{"compound": "a-InGaZnO (In:Ga:Zn = 2:1:2)", "system": "Zn atom (bonded to 4 O; 3.69 Å from the defect) (the higher in shift of 2 such) at an O vacancy (charge 0; the missing O was bonded to 1 In and 3 Zn; nearest metals Zn at 1.5 Å, In at 1.9 Å, Zn at 2.3 Å, Zn at 2.5 Å and Zn at 3.7 Å)", "method": "DFT-r2SCAN", "remark": "not checked against measurements; a learned potential made the glass; with the core hole its sign may differ", "initial-state Zn 1s binding-energy shift (relative to its element's mean in the defect-free film) [eV]": 0.17, "initial-state Zn 1s binding-energy shift (relative to the same atom without the defect) [eV]": -0.08}
{"compound": "amorphous GaZnO_x (Ga/Zn = 1/5)", "system": "Zn atom (with a share of the trapped electrons; neighbours O at 1.97, 1.98 and 2.16 Å; nearest metal Zn at 2.48 Å; 1.66 Å from the defect) at an O vacancy holding one H (charge -1; as H on metal; the missing O was bonded to 4 Zn; nearest metals Zn at 1.6 Å, Zn at 1.7 Å, Zn at 1.7 Å, Zn at 2.2 Å and Zn at 3.5 Å)", "method": "DFT-r2SCAN", "remark": "not checked against measurements; a learned potential made the glass; metals trap two of the electrons, and in HSE06 such forms are almost never as stable as charge +1; without the cell's charged background, about 0.2 eV higher per unit of positive charge; with the core hole its sign may differ", "initial-state Zn 1s binding-energy shift (relative to its element's mean in the defect-free film) [eV]": 0.77, "initial-state Zn 1s binding-energy shift (relative to the same atom without the defect) [eV]": 0.95}
{"compound": "a-InGaZnO (In:Ga:Zn = 2:1:3)", "system": "Zn atom (bonded to 4 O; 3.70 Å from the defect) at an O vacancy (charge 0; the missing O was bonded to 2 In and 2 Zn; nearest metals In at 1.3 Å, Zn at 2.1 Å, In at 2.4 Å, Zn at 3.1 Å and Zn at 3.1 Å)", "method": "DFT-r2SCAN", "remark": "not checked against measurements; a learned potential made the glass; with the core hole its sign may differ", "initial-state Zn 1s binding-energy shift (relative to its element's mean in the defect-free film) [eV]": 0.31, "initial-state Zn 1s binding-energy shift (relative to the same atom without the defect) [eV]": 0.08}
{"compound": "amorphous InZnO_x (In/Zn = 1/5)", "system": "Zn atom (bonded to 4 O; 3.32 Å from the defect) at interstitial H (charge -1; as H on metal; nearest metals Zn at 1.6 Å, Zn at 1.7 Å, Zn at 2.4 Å, Zn at 2.5 Å and In at 3.1 Å)", "method": "DFT-r2SCAN", "remark": "not checked against measurements; a learned potential made the glass; usually not the lowest form at this charge; without the cell's charged background, about 0.2 eV higher per unit of positive charge; with the core hole its sign may differ", "initial-state Zn 1s binding-energy shift (relative to its element's mean in the defect-free film) [eV]": -0.29, "initial-state Zn 1s binding-energy shift (relative to the same atom without the defect) [eV]": -0.39}
{"compound": "amorphous Ga-Zn oxide (Ga:Zn = 2:1)", "system": "Zn atom (bonded to 4 O and 1 H; to 4 O without the defect; 1.75 Å from the defect) at interstitial H (charge -1; as H on metal; nearest metals Ga at 1.7 Å, Zn at 1.8 Å, Ga at 2.2 Å, Zn at 3.0 Å and Ga at 3.1 Å)", "method": "DFT-r2SCAN", "remark": "not checked against measurements; a learned potential made the glass; usually not the lowest form at this charge; without the cell's charged background, about 0.2 eV higher per unit of positive charge; with the core hole its sign may differ", "initial-state Zn 1s binding-energy shift (relative to its element's mean in the defect-free film) [eV]": -0.65, "initial-state Zn 1s binding-energy shift (relative to the same atom without the defect) [eV]": -0.38}
{"compound": "amorphous In-Zn oxide (In:Zn = 1:3)", "system": "Zn atom (bonded to 4 O; 3.42 Å from the defect) at an O vacancy with one H 2.4 Å away (charge -1; as H on metal; the missing O was bonded to 1 In and 3 Zn; the metals nearest to the vacant site are In at 1.7 Å, Zn at 1.8 Å, Zn at 2.0 Å, Zn at 2.3 Å and In at 3.3 Å)", "method": "DFT-r2SCAN", "remark": "not checked against measurements; a learned potential made the glass; it may ionize in a larger cell; metals trap two of the electrons, and in HSE06 such forms are almost never as stable as charge +1; without the cell's charged background, about 0.2 eV higher per unit of positive charge; with the core hole its sign may differ", "initial-state Zn 1s binding-energy shift (relative to its element's mean in the defect-free film) [eV]": 0.11, "initial-state Zn 1s binding-energy shift (relative to the same atom without the defect) [eV]": -0.03}
{"compound": "amorphous GaZnO_x (Ga/Zn = 1/1)", "system": "Zn atom (bonded to 4 O; 2.78 Å from the defect) at an O vacancy (charge 0; the missing O was bonded to 2 Ga and 1 Zn; nearest metals Ga at 1.2 Å, Ga at 1.6 Å, Zn at 2.1 Å, Zn at 2.8 Å and Ga at 3.2 Å)", "method": "DFT-r2SCAN", "remark": "not checked against measurements; a learned potential made the glass; with the core hole its sign may differ", "initial-state Zn 1s binding-energy shift (relative to its element's mean in the defect-free film) [eV]": 0.57, "initial-state Zn 1s binding-energy shift (relative to the same atom without the defect) [eV]": 0.14}
{"compound": "a-InGaZnO (In:Ga:Zn = 1:4:1)", "system": "Zn atom (bonded to 4 O; 3.93 Å from the defect) at an O vacancy (charge 0; the missing O was bonded to 2 Ga and 1 Zn; nearest metals Ga at 1.5 Å, Ga at 1.6 Å, Zn at 2.2 Å, Zn at 3.6 Å and Zn at 3.6 Å)", "method": "DFT-r2SCAN", "remark": "not checked against measurements; a learned potential made the glass; with the core hole its sign may differ", "initial-state Zn 1s binding-energy shift (relative to its element's mean in the defect-free film) [eV]": -0.23, "initial-state Zn 1s binding-energy shift (relative to the same atom without the defect) [eV]": 0.05}
{"compound": "amorphous InZnO_x (In/Zn = 1/2)", "system": "Zn atom (bonded to 4 O; 3.43 Å from the defect) at interstitial H (charge -1; as a hydroxyl; nearest metals Zn at 2.5 Å, Zn at 2.7 Å, In at 2.8 Å, Zn at 2.8 Å and In at 3.1 Å)", "method": "DFT-r2SCAN", "remark": "not checked against measurements; a learned potential made the glass; it may ionize in a larger cell; metals trap two of the electrons, and in HSE06 such forms are almost never as stable as charge +1; includes a lasting rearrangement of the glass; without the cell's charged background, about 0.2 eV higher per unit of positive charge; with the core hole its sign may differ", "initial-state Zn 1s binding-energy shift (relative to its element's mean in the defect-free film) [eV]": -0.01, "initial-state Zn 1s binding-energy shift (relative to the same atom without the defect) [eV]": 0.10}
{"compound": "amorphous Ga-Zn oxide (Ga:Zn = 1:2)", "system": "Zn atom (bonded to 4 O; 2.81 Å from the defect) at interstitial H (charge +1; as a hydroxyl; nearest metals Zn at 2.5 Å, Zn at 2.5 Å, Zn at 2.5 Å, Zn at 2.8 Å and Zn at 2.8 Å)", "method": "DFT-r2SCAN", "remark": "not checked against measurements; a learned potential made the glass; without the cell's charged background, about 0.2 eV higher per unit of positive charge; with the core hole its sign may differ", "initial-state Zn 1s binding-energy shift (relative to its element's mean in the defect-free film) [eV]": 0.33, "initial-state Zn 1s binding-energy shift (relative to the same atom without the defect) [eV]": 0.07}
{"compound": "amorphous InZnO_x (In/Zn = 5/1)", "system": "Zn atom (bonded to 5 O; 2.56 Å from the defect) at interstitial H (charge -1; as a hydroxyl; nearest metals Zn at 2.3 Å, Zn at 2.6 Å, In at 2.7 Å, In at 2.7 Å and In at 3.0 Å)", "method": "DFT-r2SCAN", "remark": "not checked against measurements; a learned potential made the glass; it may ionize in a larger cell; metals trap two of the electrons, and in HSE06 such forms are almost never as stable as charge +1; includes a lasting rearrangement of the glass; without the cell's charged background, about 0.2 eV higher per unit of positive charge; with the core hole its sign may differ", "initial-state Zn 1s binding-energy shift (relative to its element's mean in the defect-free film) [eV]": -0.19, "initial-state Zn 1s binding-energy shift (relative to the same atom without the defect) [eV]": -0.23}
{"compound": "a-InGaZnO (In:Ga:Zn = 5:1:6)", "system": "Zn atom (with a share of the trapped electrons; neighbours O at 1.96, 2.04 and 2.07 Å; nearest metal Zn at 2.36 Å; 3.18 Å from the defect) at interstitial H (charge -1; as a hydroxyl; nearest metals Zn at 2.3 Å, In at 2.5 Å, Ga at 2.8 Å, In at 3.0 Å and Zn at 3.2 Å)", "method": "DFT-r2SCAN", "remark": "not checked against measurements; a learned potential made the glass; it may ionize in a larger cell; metals trap two of the electrons, and in HSE06 such forms are almost never as stable as charge +1; includes a lasting rearrangement of the glass; without the cell's charged background, about 0.2 eV higher per unit of positive charge; with the core hole its sign may differ", "initial-state Zn 1s binding-energy shift (relative to its element's mean in the defect-free film) [eV]": 0.63, "initial-state Zn 1s binding-energy shift (relative to the same atom without the defect) [eV]": 0.57}
{"compound": "amorphous InZnO_x (In/Zn = 1/1)", "system": "Zn atom (bonded to 4 O; 2.70 Å from the defect) at interstitial H (charge -1; as H on metal; nearest metals Zn at 1.6 Å, In at 2.0 Å, In at 2.7 Å, Zn at 2.7 Å and Zn at 2.8 Å)", "method": "DFT-r2SCAN", "remark": "not checked against measurements; a learned potential made the glass; usually not the lowest form at this charge; includes a lasting rearrangement of the glass; without the cell's charged background, about 0.2 eV higher per unit of positive charge; with the core hole its sign may differ", "initial-state Zn 1s binding-energy shift (relative to its element's mean in the defect-free film) [eV]": 0.41, "initial-state Zn 1s binding-energy shift (relative to the same atom without the defect) [eV]": 0.21}
{"compound": "a-InGaZnO (In:Ga:Zn = 1:3:6)", "system": "Zn atom (bonded to 5 O; 2.85 Å from the defect) at interstitial H (charge +1; as a hydroxyl; nearest metals Ga at 2.2 Å, Zn at 2.3 Å, Zn at 2.3 Å, Zn at 2.7 Å and Zn at 2.8 Å)", "method": "DFT-r2SCAN", "remark": "not checked against measurements; a learned potential made the glass; includes a lasting rearrangement of the glass; without the cell's charged background, about 0.2 eV higher per unit of positive charge; with the core hole its sign may differ", "initial-state Zn 1s binding-energy shift (relative to its element's mean in the defect-free film) [eV]": 0.46, "initial-state Zn 1s binding-energy shift (relative to the same atom without the defect) [eV]": 0.19}
{"compound": "a-InGaZnO (In:Ga:Zn = 2:3:1)", "system": "Zn atom (bonded to 4 O; 3.28 Å from the defect) at an O vacancy holding one H (charge +1; as H on metal; the missing O was bonded to 2 Ga and 1 Zn; nearest metals Ga at 1.7 Å, Ga at 1.7 Å, Zn at 2.6 Å, Ga at 3.5 Å and Zn at 3.5 Å)", "method": "DFT-r2SCAN", "remark": "not checked against measurements; a learned potential made the glass; includes a lasting rearrangement of the glass; without the cell's charged background, about 0.2 eV higher per unit of positive charge; with the core hole its sign may differ", "initial-state Zn 1s binding-energy shift (relative to its element's mean in the defect-free film) [eV]": 0.22, "initial-state Zn 1s binding-energy shift (relative to the same atom without the defect) [eV]": 0.14}
{"compound": "a-InGaZnO (In:Ga:Zn = 3:2:1)", "system": "Zn atom (bonded to 5 O; 3.73 Å from the defect) at an O vacancy (charge 0; the missing O was bonded to 2 In, 1 Ga and 1 Zn; nearest metals Ga at 1.5 Å, In at 2.1 Å, In at 2.6 Å, Zn at 2.9 Å and Zn at 3.0 Å)", "method": "DFT-r2SCAN", "remark": "not checked against measurements; a learned potential made the glass; with the core hole its sign may differ", "initial-state Zn 1s binding-energy shift (relative to its element's mean in the defect-free film) [eV]": -0.03, "initial-state Zn 1s binding-energy shift (relative to the same atom without the defect) [eV]": 0.01}